DFT results

1. GaAs (#216), S_As at the As core of the 90° Shockley partial dislocation, Burgers vector 1/6⟨112⟩, line along ⟨110⟩, glide plane (111), core structure: glide set, with the double-period reconstruction, one defect per 16.0 Å of line: HSE06 on r2SCAN geometries (remark: not checked against measurements; includes the potential of a charged line, which depends on the cell) ε(+1/-1) − E_VBM,bulk at the core 0.38 eV, ε(-1/-3) − E_VBM,bulk at the core 0.90 eV
2. SiC (P63mc), Ti on Si's site at the Si core of the basal 30° Shockley partial, 4H polytype, Burgers vector 1/3⟨1-100⟩, line along ⟨11-20⟩, glide plane (0001), core structure: glide set, with its core atoms paired along the line, one defect per 12.3 Å of line: DFT (r2SCAN) (remark: not checked against measurements) ε(0/-1) − E_VBM,bulk at the core 2.32 eV
3. AlN (#186), interstitial H atom at a perfect basal ⟨a⟩ screw dislocation, Burgers vector 1/3⟨11-20⟩, line along ⟨11-20⟩, core structure: shuffle set, in the middle of a six-membered ring, one defect per 12.4 Å of line: DFT (r2SCAN) (remark: not checked against measurements) ε(+1/-1) − E_VBM,bulk at the core 3.07 eV, (+1/-1) transition level above the bulk valence band maximum for the defect in bulk material 2.63 eV
4. Si (#227), Au dopant on the Si lattice site at the Shockley partial with 30° between its line and Burgers vector, Burgers vector 1/6⟨112⟩, line along ⟨110⟩, glide plane (111), core structure: glide set, with its core atoms paired along the line, one defect per 15.4 Å of line: DFT (r2SCAN) (remark: not checked against measurements) ε(0/-1) − E_VBM,bulk at the core 0.27 eV, (+1/0) transition level above the bulk valence band maximum for the defect in bulk material 0.14 eV, (0/-1) transition level above the bulk valence band maximum for the defect in bulk material 0.50 eV
5. Ge (Fd-3m), Cu on Ge's site at the 90° Shockley partial, Burgers vector 1/6⟨112⟩, line along ⟨110⟩, glide plane (111), core structure: glide set, with the double-period reconstruction, one defect per 16.1 Å of line: DFT (r2SCAN) (remark: not checked against measurements) (0/-1) transition level above the bulk valence band maximum for the defect in bulk material 0.06 eV, (-1/-2) transition level above the bulk valence band maximum for the defect in bulk material 0.25 eV
6. GaN (#186), P substituting for N at an a-type threading edge dislocation (TED), Burgers vector 1/3⟨11-20⟩, line along [0001], glide plane (1-100), core structure: 5/7 ring, one defect per 10.4 Å of line: DFT (r2SCAN) (remark: not checked against measurements) ε(+1/0) − E_VBM,bulk at the core 1.20 eV
7. CdTe (#216), Sb_Te at the perfect screw dislocation, Burgers vector 1/2⟨110⟩, line along ⟨110⟩, core structure: shuffle set, in the middle of a six-membered ring, one defect per 18.5 Å of line: DFT (r2SCAN) (remark: not checked against measurements) ε(+1/-1) − E_VBM,bulk at the core 0.62 eV, (0/-1) transition level above the bulk valence band maximum for the defect in bulk material 0.20 eV